DFT results

Formula	Case	Theory	Remark	Result
an adlayer of SiH3 on Si-terminated tetragonal WSi2(112)	1.24 nm² cell	rev-vdW-DF2	not checked against measurements; the surface itself rearranges	mean formation energy per adsorbate (8.0 per nm², against SiH4(g) and H2(g)) -0.38 eV
OH adsorbate layer on the mixed Si–Ti termination of C54 TiSi<sub>2</sub>(131) (axis convention a < b < c)	surface cell area 1.11 nm²	RPBE//rev-vdW-DF2	not checked against measurements	mean formation energy per adsorbate (0.9 per nm², against H2O(g) and H2(g)) -1.18 eV; mean formation energy per adsorbate (2.7 per nm², against H2O(g) and H2(g)) -1.18 eV; mean formation energy per adsorbate (5.4 per nm², against H2O(g) and H2(g)) -0.87 eV; mean formation energy per adsorbate (8.1 per nm², against H2O(g) and H2(g)) -0.76 eV; mean formation energy per adsorbate (10.9 per nm², against H2O(g) and H2(g)) -0.60 eV
Mo-covered tetragonal MoSi<sub>2</sub>(112) surface with Si termination (atomic Mo adlayer)	surface cell area 1.24 nm²	rev-vdW-DF2	not checked against measurements; the surface itself rearranges; at best metastable in rev-vdW-DF2; lies above a mixture of thinner and denser layers in rev-vdW-DF2; may be far too high, as forms that rebuild the surface were set aside	mean formation energy per adsorbate (12.9 per nm², against Mo(s)) 0.66 eV
an adlayer of CHC on N/Ti-terminated TiN(100)	1.07 nm² cell	optB88-vdW//rev-vdW-DF2	not checked against measurements; the surface itself rearranges	mean formation energy per adsorbate (5.6 per nm², against CH4(g) and H2(g)) 4.08 eV; mean formation energy per adsorbate (7.5 per nm², against CH4(g) and H2(g)) 4.15 eV; mean formation energy per adsorbate (9.3 per nm², against CH4(g) and H2(g)) 4.30 eV
an adlayer of atomic P on Ir(111)	1.03 nm² cell	rev-vdW-DF2	-	mean formation energy per adsorbate (1.0 per nm², against PH3(g) and H2(g)) -2.37 eV; mean formation energy per adsorbate (3.9 per nm², against PH3(g) and H2(g)) -2.30 eV; mean formation energy per adsorbate (5.8 per nm², against PH3(g) and H2(g)) -2.15 eV; mean formation energy per adsorbate (7.8 per nm², against PH3(g) and H2(g)) -1.97 eV; mean formation energy per adsorbate (9.7 per nm², against PH3(g) and H2(g)) -1.72 eV; mean formation energy per adsorbate (11.6 per nm², against PH3(g) and H2(g)) -1.43 eV
atomic chlorine adsorbed as a layer on Mo(321)	surface cell area 1.11 nm²	RPBE//rev-vdW-DF2	-	mean formation energy per adsorbate (12.6 per nm², against Cl2(g)) -1.75 eV; mean formation energy per adsorbate (13.5 per nm², against Cl2(g)) -1.60 eV
adlayer of atomic N on Mo/N-terminated β-Mo2N(001)	surface cell area 1.08 nm²	rev-vdW-DF2	not checked against measurements; lies above a mixture of thinner and denser layers in rev-vdW-DF2	mean formation energy per adsorbate (3.7 per nm², against N2(g)) -1.21 eV
adlayer of atomic P on Ru/Si-terminated CsCl-type RuSi(110)	surface cell area 0.97 nm²	r2SCAN+rVV10//rev-vdW-DF2	not checked against measurements	mean formation energy per adsorbate (1.0 per nm², against PH3(g) and H2(g)) -0.80 eV; mean formation energy per adsorbate (4.1 per nm², against PH3(g) and H2(g)) -0.85 eV; mean formation energy per adsorbate (6.2 per nm², against PH3(g) and H2(g)) -0.82 eV; mean formation energy per adsorbate (8.2 per nm², against PH3(g) and H2(g)) -0.77 eV; mean formation energy per adsorbate (10.3 per nm², against PH3(g) and H2(g)) -0.70 eV; mean formation energy per adsorbate (14.4 per nm², against PH3(g) and H2(g)) -0.45 eV
Cp-covered Al-terminated Al<sub>3</sub>Ti(110)	surface cell area 1.4 nm²	rev-vdW-DF2	not checked against measurements; lies above a mixture of thinner and denser layers in rev-vdW-DF2	mean formation energy per adsorbate (5.0 per nm², against CH4(g) and H2(g)) 5.90 eV
an adlayer of Cp on Si-terminated TaSi2(10-12)	2.04 nm² cell	rev-vdW-DF2	not checked against measurements; the surface itself rearranges	mean formation energy per adsorbate (5.4 per nm², against CH4(g) and H2(g)) 5.99 eV
CH<sub>3</sub>O overlayer on NiSi(111) with both Ni and Si exposed	surface cell area 1.16 nm²	RPBE//rev-vdW-DF2	not checked against measurements; may be far too high, as forms that rebuild the surface were set aside	mean formation energy per adsorbate (10.4 per nm², against CH4(g), H2O(g) and H2(g)) 1.41 eV
CH<sub>3</sub>O adsorbate layer on the N termination of ε-TaN(10-11)	surface cell area 1.12 nm²	RPBE//rev-vdW-DF2	not checked against measurements; the surface itself rearranges; a forced packing, past saturation	mean formation energy per adsorbate (11.6 per nm², against CH4(g), H2O(g) and H2(g)) 1.08 eV; mean formation energy per adsorbate (12.5 per nm², against CH4(g), H2O(g) and H2(g)) 1.40 eV
IrAl(110) with a mixed Al/Ir surface termination, covered by an acac adlayer	1.02 nm² cell, acac: acetylacetonate	RPBE//rev-vdW-DF2	not checked against measurements; the surface itself rearranges	mean formation energy per adsorbate (2.9 per nm², against CH4(g), H2O(g) and H2(g)) 6.51 eV
Cp/Rh(111)	surface cell area 1.01 nm²	RPBE//rev-vdW-DF2	not checked against measurements	mean formation energy per adsorbate (1.0 per nm², against CH4(g) and H2(g)) 5.54 eV; mean formation energy per adsorbate (2.0 per nm², against CH4(g) and H2(g)) 5.71 eV; mean formation energy per adsorbate (3.0 per nm², against CH4(g) and H2(g)) 5.97 eV; mean formation energy per adsorbate (4.0 per nm², against CH4(g) and H2(g)) 6.62 eV
adlayer of ScCp on Al/Sc-terminated Al3Sc(111)	surface cell area 1.16 nm²	optB88-vdW//rev-vdW-DF2	not checked against measurements	mean formation energy per adsorbate (0.9 per nm², against Sc(s), CH4(g) and H2(g)) 3.52 eV; mean formation energy per adsorbate (1.7 per nm², against Sc(s), CH4(g) and H2(g)) 3.49 eV; mean formation energy per adsorbate (2.6 per nm², against Sc(s), CH4(g) and H2(g)) 3.48 eV; mean formation energy per adsorbate (3.4 per nm², against Sc(s), CH4(g) and H2(g)) 3.48 eV; mean formation energy per adsorbate (4.3 per nm², against Sc(s), CH4(g) and H2(g)) 3.79 eV; mean formation energy per adsorbate (5.2 per nm², against Sc(s), CH4(g) and H2(g)) 4.01 eV
an adlayer of CN on Al-terminated θ-CuAl2(001)	1.46 nm² cell	rev-vdW-DF2	not checked against measurements; the surface itself rearranges; at best metastable in rev-vdW-DF2; may be far too high, as forms that rebuild the surface were set aside	mean formation energy per adsorbate (10.9 per nm², against CH4(g), NH3(g) and H2(g)) 2.57 eV; mean formation energy per adsorbate (12.3 per nm², against CH4(g), NH3(g) and H2(g)) 2.67 eV
adlayer of NbCp on Si-terminated NbSi2(10-12)	surface cell area 2.05 nm²	optB88-vdW//rev-vdW-DF2	not checked against measurements	mean formation energy per adsorbate (0.5 per nm², against Nb(s), CH4(g) and H2(g)) 3.31 eV; mean formation energy per adsorbate (1.0 per nm², against Nb(s), CH4(g) and H2(g)) 3.32 eV; mean formation energy per adsorbate (1.5 per nm², against Nb(s), CH4(g) and H2(g)) 3.43 eV; mean formation energy per adsorbate (3.9 per nm², against Nb(s), CH4(g) and H2(g)) 4.10 eV
SiH<sub>3</sub>(ads) on Cu(111)	surface cell area 0.9 nm²	rev-vdW-DF2	at best metastable in rev-vdW-DF2	mean formation energy per adsorbate (8.9 per nm², against SiH4(g) and H2(g)) 0.01 eV
atomic Cl overlayer on the Si-Ti co-terminated (0001) face of Ti<sub>5</sub>Si<sub>3</sub>	surface cell area 1.44 nm²	r2SCAN+rVV10//rev-vdW-DF2	not checked against measurements; run without spin, with rev-vdW-DF2's change with spin added; the program warned about an electronic state	mean formation energy per adsorbate (0.7 per nm², against Cl2(g)) -3.92 eV; mean formation energy per adsorbate (2.8 per nm², against Cl2(g)) -3.51 eV; mean formation energy per adsorbate (11.1 per nm², against Cl2(g)) -2.11 eV
layer of O adatoms on the Si-terminated TiSi(210) surface (b < c < a setting)	surface cell area 0.97 nm²	rev-vdW-DF2	not checked against measurements; the surface itself rearranges	mean formation energy per adsorbate (10.3 per nm², against O2(g)) -3.87 eV; mean formation energy per adsorbate (12.3 per nm², against O2(g)) -3.80 eV; mean formation energy per adsorbate (14.4 per nm², against O2(g)) -3.79 eV
adlayer of ScCp on Sc/Si-terminated ScSi(010) (axes c < a < b)	surface cell area 1.16 nm²	rev-vdW-DF2	not checked against measurements	mean formation energy per adsorbate (0.9 per nm², against Sc(s), CH4(g) and H2(g)) 4.53 eV; mean formation energy per adsorbate (3.4 per nm², against Sc(s), CH4(g) and H2(g)) 3.79 eV; mean formation energy per adsorbate (4.3 per nm², against Sc(s), CH4(g) and H2(g)) 3.83 eV
adlayer of CH<sub>2</sub>CHCH<sub>2</sub> on the Si-terminated (011) surface of MnP-type RhSi (lattice parameters b < a < c)	surface cell area 1.58 nm²	r2SCAN+rVV10//rev-vdW-DF2	not checked against measurements	mean formation energy per adsorbate (6.3 per nm², against CH4(g) and H2(g)) 3.02 eV; mean formation energy per adsorbate (7.6 per nm², against CH4(g) and H2(g)) 3.38 eV
an adlayer of NH on W(110)	1.14 nm² cell	rev-vdW-DF2	-	mean formation energy per adsorbate (0.9 per nm², against NH3(g) and H2(g)) -1.60 eV; mean formation energy per adsorbate (3.5 per nm², against NH3(g) and H2(g)) -1.62 eV; mean formation energy per adsorbate (5.3 per nm², against NH3(g) and H2(g)) -1.60 eV; mean formation energy per adsorbate (7.0 per nm², against NH3(g) and H2(g)) -1.54 eV; mean formation energy per adsorbate (8.8 per nm², against NH3(g) and H2(g)) -1.49 eV; mean formation energy per adsorbate (10.5 per nm², against NH3(g) and H2(g)) -1.44 eV
layer of adsorbed CH<sub>3</sub>O on aluminum-terminated RuAl (100)	surface cell area 1.07 nm²	optB88-vdW//rev-vdW-DF2	not checked against measurements; the surface itself rearranges	mean formation energy per adsorbate (9.3 per nm², against CH4(g), H2O(g) and H2(g)) -0.33 eV
layer of CH adsorbed on the silicon-terminated (210) face of HfSi (indexed with b < c < a)	surface cell area 1.07 nm²	rev-vdW-DF2	not checked against measurements	mean formation energy per adsorbate (0.9 per nm², against CH4(g) and H2(g)) 1.06 eV; mean formation energy per adsorbate (3.7 per nm², against CH4(g) and H2(g)) 1.10 eV; mean formation energy per adsorbate (5.6 per nm², against CH4(g) and H2(g)) 1.23 eV; mean formation energy per adsorbate (7.5 per nm², against CH4(g) and H2(g)) 1.29 eV; mean formation energy per adsorbate (8.4 per nm², against CH4(g) and H2(g)) 1.37 eV; mean formation energy per adsorbate (9.4 per nm², against CH4(g) and H2(g)) 1.46 eV
Br overlayer of adatoms on Al-terminated Al<sub>3</sub>Ta(110)	surface cell area 1.4 nm²	rev-vdW-DF2	not checked against measurements	mean formation energy per adsorbate (0.7 per nm², against Br2(g)) -2.17 eV; mean formation energy per adsorbate (2.9 per nm², against Br2(g)) -2.09 eV; mean formation energy per adsorbate (4.3 per nm², against Br2(g)) -2.04 eV
NH<sub>2</sub> overlayer on NiAl(110) with both Al and Ni exposed	surface cell area 0.94 nm²	optB88-vdW//rev-vdW-DF2	not checked against measurements	mean formation energy per adsorbate (1.1 per nm², against NH3(g) and H2(g)) -0.53 eV; mean formation energy per adsorbate (4.3 per nm², against NH3(g) and H2(g)) -0.46 eV; mean formation energy per adsorbate (6.4 per nm², against NH3(g) and H2(g)) -0.43 eV; mean formation energy per adsorbate (8.5 per nm², against NH3(g) and H2(g)) -0.43 eV
atomic F overlayer on the Hf-N co-terminated (100) face of HfN	surface cell area 1.03 nm²	RPBE//rev-vdW-DF2	not checked against measurements; the program warned about an electronic state	mean formation energy per adsorbate (1.0 per nm², against F2(g)) -5.00 eV; mean formation energy per adsorbate (3.9 per nm², against F2(g)) -4.93 eV; mean formation energy per adsorbate (5.8 per nm², against F2(g)) -4.82 eV; mean formation energy per adsorbate (7.8 per nm², against F2(g)) -4.73 eV; mean formation energy per adsorbate (9.7 per nm², against F2(g)) -4.66 eV; mean formation energy per adsorbate (11.7 per nm², against F2(g)) -4.42 eV
an adlayer of CHC on Co/Si-terminated CoSi2(110)	1.21 nm² cell	r2SCAN+rVV10//rev-vdW-DF2	not checked against measurements; lies above a mixture of thinner and denser layers in rev-vdW-DF2	mean formation energy per adsorbate (7.4 per nm², against CH4(g) and H2(g)) 3.76 eV; mean formation energy per adsorbate (8.2 per nm², against CH4(g) and H2(g)) 3.88 eV
an adlayer of atomic Co on Co/Si-terminated CoSi(100)	1.17 nm² cell	rev-vdW-DF2	not checked against measurements; lies above a mixture of thinner and denser layers in rev-vdW-DF2	mean formation energy per adsorbate (17.9 per nm², against Co(s)) 0.41 eV
atomic aluminum adsorbed as a layer on Pt(111)	surface cell area 1.29 nm²	r2SCAN+rVV10//rev-vdW-DF2	not checked against measurements	mean formation energy per adsorbate (0.8 per nm², against Al(s)) -1.67 eV; mean formation energy per adsorbate (2.3 per nm², against Al(s)) -1.55 eV; mean formation energy per adsorbate (4.7 per nm², against Al(s)) -1.68 eV; mean formation energy per adsorbate (7.0 per nm², against Al(s)) -1.45 eV; mean formation energy per adsorbate (9.3 per nm², against Al(s)) -1.35 eV; mean formation energy per adsorbate (11.7 per nm², against Al(s)) -1.25 eV
an adlayer of CH on Si-terminated IrSi(011) (axes b < a < c)	1.57 nm² cell	r2SCAN+rVV10//rev-vdW-DF2	not checked against measurements; the surface itself rearranges; lies above a mixture of thinner and denser layers in rev-vdW-DF2	mean formation energy per adsorbate (2.5 per nm², against CH4(g) and H2(g)) 1.85 eV; mean formation energy per adsorbate (5.1 per nm², against CH4(g) and H2(g)) 1.84 eV